At the RPBE on rescaled rev-vdW-DF2 geometries level, In in place of one Ta atom 1.3 Å below the Al-terminated Al3Ta(110) surface (In relaxes off the site) (remark: the same calculation in rev-vdW-DF2 missed its lab check on pure metals) shows a formation energy of substitutional In at the Ta site relative to InH₃(g) − 3/2 H₂(g) and Ta(s) of -0.24 eV and an E_seg (vs. equivalent site 4.0 Å deep, negative when this site is preferred) of -1.08 eV. According to rev-vdW-DF2, substitutional P at a site 4.6 Å below the Pt(111) surface (remark: this method missed its lab check on pure metals) has a formation energy of substitutional P at the Pt site relative to PH₃(g) − 3/2 H₂(g) and Pt(s) of -0.41 eV. At the BEEF-vdW on rescaled rev-vdW-DF2 geometries level, substitutional Mg at the Rh site 0.2 Å below the Al/Rh-terminated RhAl(110) surface (Mg relaxes off the site) (remark: the same calculation in rev-vdW-DF2 missed its lab check on pure metals) shows a Mg_Rh defect formation energy with chemical potentials from solid Mg and solid Rh of 1.06 eV and an E_seg (vs. equivalent site 4.3 Å deep, negative when this site is preferred) of -1.68 eV. At the BEEF-vdW on rescaled rev-vdW-DF2 geometries level, one Cu-for-Si substitution 4.4 Å deep in tetragonal MoSi₂(112) with Si termination (remark: the same calculation in rev-vdW-DF2 missed its lab check on pure metals) shows a Cu_Si defect formation energy with chemical potentials from solid Cu and solid Si of 1.77 eV. According to rev-vdW-DF2, substitutional S at a site 4.6 Å below the Nb(110) surface (remark: this method missed its lab check on pure metals) has a S-for-Nb substitutional energy with μ(S) = E(H₂S, gas) − E(H₂, gas) and μ(Nb) = E(solid Nb) per atom of -0.67 eV. According to rev-vdW-DF2, the W_Al defect 2.1 Å beneath the Al/Ni-terminated (110) surface of NiAl (remark: this method missed its lab check on pure metals) has a W_Al defect formation energy with chemical potentials from solid W and solid Al of 1.98 eV and an E_seg (vs. equivalent site 4.2 Å deep, negative when this site is preferred) of -0.40 eV. According to RPBE on rescaled rev-vdW-DF2 geometries, Si-terminated NiSi₂(111) with one Ni atom 0.7 Å below the surface replaced by Zn (Zn relaxes off the site) (remark: the same calculation in rev-vdW-DF2 missed its lab check on pure metals) has an E_f(Zn_Ni) vs. solid Zn and FM bulk Ni of 1.88 eV and an E_seg (vs. equivalent site 3.8 Å deep, negative when this site is preferred) of -1.04 eV. At the RPBE on rescaled rev-vdW-DF2 geometries level, substitutional P at the Si site 2.5 Å below the Ni/Si-terminated NiSi(111) surface (axes b < a < c) (remark: the same calculation in rev-vdW-DF2 missed its lab check on pure metals) shows a formation energy of substitutional P at the Si site relative to PH₃(g) − 3/2 H₂(g) and Si(s) of 0.28 eV and an E_seg (vs. equivalent site 4.9 Å deep, negative when this site is preferred) of -0.05 eV. At the BEEF-vdW on rescaled rev-vdW-DF2 geometries level, substitutional P at a site 1.8 Å below the Cu(100) surface (remark: the same calculation in rev-vdW-DF2 missed its lab check on pure metals) shows a formation energy of substitutional P at the Cu site relative to PH₃(g) − 3/2 H₂(g) and Cu(s) of 0.18 eV and an E_seg (vs. equivalent site 5.4 Å deep, negative when this site is preferred) of 0.18 eV. According to r2SCAN+rVV10 on rescaled rev-vdW-DF2 geometries, substitutional Zn at the Sc site 0.2 Å below the Al/Sc-terminated Al₃Sc(111) surface (remark: the same calculation in rev-vdW-DF2 missed its lab check on pure metals) has a Zn_Sc defect formation energy with chemical potentials from solid Zn and solid Sc of 2.01 eV and an E_seg (vs. equivalent site 4.9 Å deep, negative when this site is preferred) of -0.98 eV. At the BEEF-vdW on rescaled rev-vdW-DF2 geometries level, substitutional Si at a site 4.5 Å below the Ti(0001) surface (remark: the same calculation in rev-vdW-DF2 missed its lab check on pure metals; magnetic, but relaxed without spin) shows a Si_Ti defect formation energy with chemical potentials from solid Si and solid Ti of -1.63 eV. According to rev-vdW-DF2, the Ge_W defect 5.1 Å beneath the Si-terminated surface of tetragonal WSi₂(112) (remark: this method missed its lab check on pure metals) has a Ge_W defect formation energy with chemical potentials from solid Ge and solid W of 3.91 eV. According to RPBE on rescaled rev-vdW-DF2 geometries, substitutional Cu at the Si site 0.6 Å below the Co/Si-terminated CoSi(100) surface (remark: the same calculation in rev-vdW-DF2 missed its lab check on pure metals; the clean slab may be magnetic) has a Cu_Si defect formation energy with chemical potentials from solid Cu and solid Si of 1.51 eV. At the r2SCAN+rVV10 on rescaled rev-vdW-DF2 geometries level, a single P_Ir defect on a site 2.2 Å under the stepped (211) surface of Ir (remark: the same calculation in rev-vdW-DF2 missed its lab check on pure metals; metastable, as the impurity lies over 1 eV lower away from the site) shows a formation energy of substitutional P at the Ir site relative to PH₃(g) − 3/2 H₂(g) and Ir(s) of 0.52 eV and an E_seg (vs. equivalent site 4.6 Å deep, negative when this site is preferred) of -0.78 eV. At the r2SCAN+rVV10 on rescaled rev-vdW-DF2 geometries level, Sb substituting for one Al atom at a depth of 2.7 Å in Al-terminated γ-TiAl(110) (indices of the four-atom cell) (remark: the same calculation in rev-vdW-DF2 missed its lab check on pure metals; the slab may have a lower magnetic state) shows a formation energy of substitutional Sb at the Al site relative to SbH₃(g) − 3/2 H₂(g) and Al(s) of -1.13 eV and an E_seg (vs. equivalent site 5.5 Å deep, negative when this site is preferred) of 0.05 eV. According to rev-vdW-DF2, substitutional Zn at a site 4.0 Å below the Rh(110) surface (remark: this method missed its lab check on pure metals; run without spin, though it may be magnetic) has a Zn_Rh defect formation energy with chemical potentials from solid Zn and solid Rh of -0.50 eV and an E_seg (vs. equivalent site 5.2 Å deep, negative when this site is preferred) of -0.03 eV. At the RPBE on r2SCAN geometries level, Rh substituting for Ti in amorphous Ti₄₇N₃₃O₂₀ (mean over sites) (remark: not checked against measurements; a learned potential made the glass) shows an energy of substitution with Rh and Ti chemical potentials taken from the bulk elements of 2.89 eV. At the BEEF-vdW on rescaled rev-vdW-DF2 geometries level, Al-terminated Al₃Ti(110) with one Ti atom 4.0 Å below the surface replaced by Pt (remark: the same calculation in rev-vdW-DF2 missed its lab check on pure metals) shows a Pt_Ti defect formation energy with chemical potentials from solid Pt and solid Ti of -0.32 eV. At the RPBE on rescaled rev-vdW-DF2 geometries level, substitutional Br at a site 4.6 Å below the Ta(110) surface (remark: the same calculation in rev-vdW-DF2 missed its lab check on pure metals) shows an energy to replace one tantalum atom with bromine, referred to gaseous HBr less half a molecule of H₂ and to solid tantalum of 2.87 eV. According to r2SCAN+rVV10 on rescaled rev-vdW-DF2 geometries, a single As_Mo defect on a site 2.3 Å under the stepped (321) surface of Mo (remark: the same calculation in rev-vdW-DF2 missed its lab check on pure metals) has a formation energy of substitutional As at the Mo site relative to AsH₃(g) − 3/2 H₂(g) and Mo(s) of -0.03 eV and an E_seg (vs. equivalent site 4.0 Å deep, negative when this site is preferred) of 0.13 eV. At the RPBE on rescaled rev-vdW-DF2 geometries level, Al in place of one Co atom 1.9 Å below the Co/Si-terminated CoSi2(110) surface (remark: the same calculation in rev-vdW-DF2 missed its lab check on pure metals; metastable, as the impurity lies lower away from the site) shows an E_f(Al_Co) vs. solid Al and FM bulk Co of 2.22 eV and an E_seg (vs. equivalent site 3.8 Å deep, negative when this site is preferred) of -0.04 eV. At the rev-vdW-DF2 level, a single Br_Ru defect on a site 3.9 Å under the stepped (101̄5) surface of Ru (remark: this method missed its lab check on pure metals) shows an energy to replace one ruthenium atom with bromine, referred to gaseous HBr less half a molecule of H₂ and to solid ruthenium of 4.07 eV. According to RPBE on rescaled rev-vdW-DF2 geometries, P_Si defect 4.6 Å beneath the Si/Ti-terminated (131) surface of C54 TiSi₂ (axes a < b < c) (remark: the same calculation in rev-vdW-DF2 missed its lab check on pure metals) has a formation energy of substitutional P at the Si site relative to PH₃(g) − 3/2 H₂(g) and Si(s) of -0.25 eV. At the rev-vdW-DF2 level, one boron atom incorporated in delta-phase Ni₂Si at the nickel lattice site 0.7 Å below the (100) surface terminated by nickel (axes b < a < c) (remark: this method missed its lab check on pure metals; the clean slab may be magnetic) shows an energy to replace one nickel atom with boron, referred to gaseous BH₃ less 3/2 H₂ and to ferromagnetic solid nickel of 0.07 eV.